DFT results

* a-In-Ga-O (cation ratio In:Ga = 1:2), O atom (neighbours Ga at 1.98 Å (which has 5 O), Ga at 2.03 Å (4 O), In at 2.23 Å (7 O), In at 2.27 Å (5 O); 2.59 Å from the defect) at an O vacancy (charge +1; the missing O was bonded to 3 Ga; nearest metals Ga at 1.8 Å, Ga at 2.0 Å, Ga at 2.2 Å, In at 3.3 Å and Ga at 3.4 Å): r2SCAN meta-GGA (remark: not checked against measurements; a learned potential made the glass; this form is never the stable one in HSE06) isotropic ¹⁷O hyperfine constant a<sub>iso</sub> -59.7 MHz, ¹⁷O HFC tensor principal value of least magnitude -45.6 MHz, ¹⁷O hyperfine principal value (intermediate in magnitude) -45.8 MHz, ¹⁷O hyperfine coupling A<sub>zz</sub> (largest-magnitude principal value) -87.8 MHz